Task: estimate the r2SCAN meta-GGA result for a (101) slab of tetragonal strontium ferromolybdate in I4/m, #87 (outermost layer half a plane of Fe, subsurface O).
Answer: moment within spheres of topmost atoms (Fe) 3.01 μB